First-principles data

Q: What does DD-r2SCANH with spin-orbit coupling give for YInSe2 (R-3m)?
A: The excess of the least direct gap over the band gap by DD-r2SCANH is 0.98 eV.